formula; system; theory; remark; result
thermal ALD of RuSi on Ru/Si-terminated CsCl-type RuSi(110) from RuH2(PF3)4, then SiH2Cl2; doses: 10 Pa for 2 s then 100 Pa for 10 s, with 5 s purges; a mean-field microkinetic model on optB88-vdW//rev-vdW-DF2 (worse than guessing on published processes); "this model missed its lab check; growth from the precursor alone may be false; some by-products' volatility is assumed; self-limited growth, off the film's composition, with solid SiP favoured; not yet steady"; "net Ru growth per cycle (100 °C) 0.39 atoms/nm²; net Si growth per cycle (100 °C) 0.58 atoms/nm²"
thermal ALD of Ru on Ru(10-15) from Ru(CH2CHCHCH2)(PhEt), then O3; doses: 10 Pa for 2 s then 100 Pa for 10 s, with 5 s purges, PhEt: ethylbenzene; a mean-field microkinetic model on rev-vdW-DF2 (worse than guessing on published processes); "this model missed its lab check; every site acts as a step edge in the model; the precursor already loosens a ligand as it lands; the model has no sink for the precursor's carbon, so any that stays limits growth; saturation is unsure, as dense layers rebuild the surface; no growth of Ru, with solid RuO2 favoured; that may be false, as this functional puts deposition too far uphill"; net Ru growth per cycle (100 °C) 0.00 atoms/nm²